DFT results

Ga_Zn-doped MgZnO$_{2}$ (Pmc2_1, 3.12% of Zn sites, 6.6×10^20 cm^-3), non-SOC calculation, ordered alloy host at its undoped r2SCAN lattice constants, periodic neutral impurity array | TASK on r²SCAN geometries (remark: not checked against measurements) | doping-induced shift of the lowest sublevel of the split valence band edge: -0.063 eV | spectral weight w of the lowest-lying state split from the VB edge: 32 % | doping-induced shift of the second-lowest sublevel of the split valence band edge: 0.032 eV | SW of the 2nd-lowest VBM sublevel: 59 %
dissociation of adsorbed N$_{2}$H$_{4}$ into 2 adsorbed NH$_{2}$ on Ir(211) at a F precoverage of 12.8 nm⁻², supercell area of 1.09 nm² | optB88-vdW//rev-vdW-DF2 (remark: not checked against measurements; the layer rearranges into a higher form than its reference, and a lower one may exist) | energy of reaction with all species adsorbed separately: 0.01 eV
amorphous oxide of In and Ga in the atomic ratio 3:1, In atom (neighbours O at 2.07, 2.13, 2.15, 2.21, 2.27 and 2.43 Å; nearest metal Ga at 2.94 Å; 4.46 Å from the defect) at an O vacancy with one H 3.4 Å away (charge 0; as H on metal; the missing O was bonded to 2 In and 1 Ga; the metals nearest to the vacant site are In at 2.0 Å, In at 2.1 Å, In at 3.4 Å, In at 3.5 Å and In at 3.7 Å) | LAK on r²SCAN geometries (remark: a learned potential made the glass; this form is never the stable one in HSE06) | atomic s spin population ρ$_{s}$ in the PAW sphere: 0.001 electrons | spin-up minus spin-down p occupancy of the atom's PAW sphere: 0.000 electrons | n$_{d}$↑ − n$_{d}$↓ in the atom's PAW sphere: 0.001 electrons
complexation of aqueous [RuO(OH)$_{4}$] by C$_{2}$H$_{4}$O$_{2}$ to form [RuO$_{2}$(C$_{2}$H$_{3}$O$_{2}$)(OH)(H$_{2}$O)] with loss of H$_{2}$O, ligand, in any protonation state: acetate | ωB97M-V/SMD//B3LYP-D4 with no outer waters (remark: not checked against measurements, and ωB97M-V/SMD's mean absolute error on binding constants is 9.3 log units) | common logarithm of the reaction equilibrium constant at 25 °C: -3.6 | standard reaction Gibbs energy at 25 °C: 20.3 kJ mol⁻¹
reaction Ti(N(CH3)2)2Cl2(g) + 2 Si3H8(g) → TiSi2(s) + 2 CH3NCH2(g) + 2 SiH3Cl(g) + 2 H2(g) + 2 SiH4(g) | ωB97M-V with measured sublimation enthalpies and rev-vdW-DF2's formation energy of the solid (remark: this method missed its lab check) | Δ$_{r}$H(298 K): 0.85 eV
gaseous TiCl4(PH3), name: tetrachloro(phosphine)titanium | B2GP-PLYP-D3(BJ)//ωB97X-D3(BJ) (remark: not checked against measurements) | adiabatic electron affinity EA_ad (anion fragments into a weakly bound complex): 2.52 eV | E(neutral) − E(anion) at the optimised anion geometry (weakly bound fragments): 3.10 eV
the reaction chd* → cyclo[CH2CHCHCHCHCH]* + H* on Ru(0001) precovered with 3.1 Me-amd per nm², 1.59 nm² cell, Me-amd: N,N'-dimethylacetamidinate, chd: 1,3-cyclohexadiene | harmonic transition-state theory on RPBE//rev-vdW-DF2 (remark: any barrier to entering the layer is left out; may be too fast, as any rise to the separated fragments isn't counted) | decadic logarithm of the reactive sticking coefficient at 300 °C in the absence of blocking by the layer: -36.1
VC (space group Fm-3m), F trapped at a vacancy of V | r²SCAN+rVV10 on rescaled r²SCAN geometries (remark: not checked against measurements; run without spin, though r2SCAN would give the crystal moments; the lone vacancy reconstructs, with host C displaced off the lattice sites) | log₁₀ c$_{v}$ for 50% F trapping at 100 °C (c$_{v}$ in vacancies per host atom): -48.4 | log₁₀ c$_{v}$ for 50% F trapping at 400 °C (c$_{v}$ in vacancies per host atom): -26.5 | log₁₀ c$_{v}$ for 50% F trapping at 800 °C (c$_{v}$ in vacancies per host atom): -16.4
ZnEt2 adsorbed on AlN(0001), with three F for every four top Al atoms, non-dissociative adsorption, θ = 1.00 nm⁻² | r²SCAN+rVV10 (remark: the slab has an unscreened polarization field; at best metastable, as a reacted form is lower in r2SCAN+rVV10; a bond of the surface opens) | shortest adsorbate–surface Zn–Al distance: 2.65 angstrom | shortest adsorbate–surface C–Al distance: 2.19 angstrom | shortest adsorbate–surface Zn–F distance: 2.08 angstrom | largest change in Zn-C bond length on adsorption: 0.052 angstrom | maximum change in C–C bond length upon adsorption: 0.032 angstrom | largest change in C-H bond length on adsorption: 0.013 angstrom
monoclinic HfO2 (space group P21/c), Ca on Hf's site next to interstitial Li, charge 0, spin 1/2, about C1 symmetry, nucleus: Hf with 7 O at 2.05 to 2.24 Å, 2.12 Å from the atom with the most spin | PBEsol on HSE06 geometries (remark: this charge is never the stable one; the isotropic part lacks core polarization) | ¹⁷⁷Hf Fermi contact hyperfine interaction: -11.8 MHz | dipolar ¹⁷⁷Hf hyperfine coupling constant T (A∥ = a$_{iso}$ + 2T): -0.37 MHz
amorphous As2Se3, reaction As-Se + NH3 → As-NH2 + H-Se of one molecule with one As-Se bond, at one 2.46 Å bond picked for a low transition state, with the attacked As bonded to 3 Se, and the leaving Se to 2 As at an angle of 91° to the bond | r²SCAN on r²SCAN+rVV10 geometries (remark: the same calculation in r2SCAN+rVV10 missed its lab check on reaction energies; a learned potential made the glass) | reaction energy relative to the gas-phase molecule and the pristine glass (negative = exothermic): 0.67 eV
amorphous GeS2, reaction S-S + NH3 → S-NH2 + H-S of one molecule with one S-S bond, at one 2.06 Å bond picked as typical, with the attacked S bonded to 2 S, and the leaving S to 1 S and 1 Ge at an angle of 96° to the bond | r²SCAN on r²SCAN+rVV10 geometries (remark: not checked against measurements; a learned potential made the glass) | encounter complex energy relative to the infinitely separated molecule and glass: -0.22 eV
InAlP$_{2}$ (P-4m2) with S replacing 3.12% of the P atoms, i.e. 6.8×10²⁰ S atoms per cm³, non-SOC calculation, ordered alloy host at its undoped r2SCAN lattice constants, periodic neutral impurity array | TASK on r²SCAN geometries (remark: not checked against measurements; the sampled k-points may miss some valleys) | Fermi level position above the CBM (pristine host, same electron density, compensating jellium): 0.170 eV
bimolecular gas-phase insertion step SiHCl + TiCl$_{4}$ → Ti(SiHCl$_{2}$)Cl$_{3}$ | PBE0-D3(BJ)//ωB97X-D3(BJ) (remark: the same calculation in ωB97M-V missed its lab check on transition metals' reaction enthalpies) | 298 K reaction enthalpy: -138.1 kJ mol⁻¹
magnesium monoxide (MgO), Mg-site Au, total magnetic moment 0 μB for q = +3 and 1 μB for q = +2 | HSE06 hybrid DFT (remark: such values missed their lab check) | full width at half maximum of the emission band at 0 K for electron capture at charge +3: 0.82 eV
ZnSnO$_{3}$ glass, reaction Sn-O + H2 → Sn-H + H-O of one molecule with one Sn-O bond, mean of representative bonds, n = 2 | rev-vdW-DF2 on r²SCAN+rVV10 geometries (remark: barely checked against measurements; a learned potential made the glass; probably about 0.2 eV too low, to judge by coupled cluster on molecules; the search is unsure in glasses with a metal; reducing the cations instead may be far more favourable; many such bonds gave no path; the molecule may have easier ways to react; at some sites the attacked bond doesn't fully break) | TS energy (relative to the isolated molecule and bare glass): 1.81 eV